DFT results

| crystal | space group | system | theory | result |
|---|---|---|---|---|
| Ru | P63/mmc | ordered alloy with Se on 1 of 16 Ru sites, neutral Ru15Se cell of symmetry Pm | r2SCAN meta-GGA | mean lattice constant a (of the host's cell) 2.708 Å; mean lattice constant c (of the host's cell) 4.308 Å |
| Mo | Im-3m | periodically ordered alloy containing 1 Ag_Mo per 16 Mo lattice sites, charge-neutral Mo15Ag cell with Pm-3m symmetry | DFT (PBEsol) | mean lattice constant a (of the host's cell) 3.137 Å |